First-principles data

r2SCAN+U gives Nd2MnPdO6 (P21/c) an average volume per atom of 12.3 Å³ per atom.

r2SCAN+rVV10 gives Li₆MgPd₁₂ (R-3, No. 148) an average volume per atom of 14.2 Å³ per atom.